DFT results

| Formula | Symmetry | System | Functional | Remark | Result |
|---|---|---|---|---|---|
| Be1 Ca1 O2 | I-42d | +0.5% biaxial strain in the (001) plane | DFT (PBEsol) | - | photon energy at which the absorption coefficient reaches 10 μm⁻¹ 5.624 eV; spectral reflectance at 589 nm 10.95 %; index of refraction n for 589 nm light 1.989; optical constant k at λ = 589 nm 0.000; index of refraction n for 193 nm light 2.568; optical constant k at λ = 193 nm 0.709 |
| MnFe4Pt3Ni4 | Pmmm | - | PBEsol+SOC | - | near-Fermi-level density of states (DOS, window half-width ≈ 0.4 eV) 0.949 states/eV per atom; maximum local spin moment 3.344 μB; maximum on-site orbital magnetic moment (absolute value) 0.075 μB |
| Ni2 Ti1 | Immm | - | RPA@PBEsol | doubtful: it includes the strain energy of another functional's geometry | formation energy per atom -0.36 eV/atom |
| Be1 Mn1 Se1 Te1 | P3m1 | - | MACE-MPA-0 (machine-learned potential) | - | elastic tensor component C44 11.30 GPa; ν_VRH 0.339; isotropic aggregate VP 3.797 km/s; transverse elastic wave velocity in the polycrystal 1.873 km/s; ΘD (elastic) 216.8 K |
| La1 O3 Y1 | Imma | - | HSE06 hybrid DFT | - | calculated energy band gap 5.24 eV |
| As2 Ca1 Fe1 O6 | R3 | - | OFR2 | doubtful | electron band mass 1.74 mₑ |
| In1 S2 Sb3 Te4 | Pm | +2% biaxial strain in the (001) plane, other dimensions held | GW (G₀W₀@HSE06) | - | calculated energy band gap 0.66 eV |
| Mo1 Se6 Ta1 Ti1 | P3m1 | - | r2SCAN meta-GGA | doubtful: it includes the strain energy of another functional's geometry | formation energy per atom -0.88 eV/atom |